Calculated properties

Task: estimate the r2SCAN result for nitrogen on the oxygen site near the interface of a-HfO$_{2}$ on a-InGaZn$_{4}$O$_{7}$ (0.5 Å deep in a-InGaZn$_{4}$O$_{7}$, measured from interface 1) (remark: one site in one model; a metastable level in HSE06; the glass itself may hold the carrier; the same calculation in HSE06 missed its lab check).
Answer: transition level above valence band of amorphous InGaZn4O7 (+1/0) 0.71 eV and transition level above valence band of amorphous InGaZn4O7 (0/-1) 0.90 eV

Q: What does HSE06 give for missing O atom with S added, near the boundary of amorphous Al$_{2}$O$_{3}$ on amorphous InGaZn$_{4}$O$_{7}$ (0.2 Å deep in a-Al$_{2}$O$_{3}$, measured from interface 1) (remark: one site in one model; a metastable level; the glass itself may hold the carrier; this method missed its lab check)?
A: The transition level above valence band of amorphous InGaZn4O7 (+2/+1) is 2.09 eV and the transition level above valence band of amorphous InGaZn4O7 (+1/0) is 0.74 eV.